tetragonal IrFeTi$_6$ (#139), 193Ir Mössbauer spectrum by r2SCAN -> isomer shift against Ir metal (Ir) 2.41 mm/s
cubic IrFeP (#216), 193Ir Mössbauer spectrum by r2SCAN -> isomer shift against Ir metal (Ir) -0.20 mm/s